Simulation summary

PBE run on MoSeTe, 2D form, uniaxially strained by +1.5% along a shortest lattice vector finished: mean nearest-neighbour (NN) spacing = 2.607 Å, geometric thickness (center to center of the outermost atoms) = 3.464 Å, shortest bond length from Se to its first coordination sphere = 2.554 Å, distance from Se to its farthest first-shell neighbor = 2.566 Å, lateral strain ε_lat (in-plane) = -0.343 %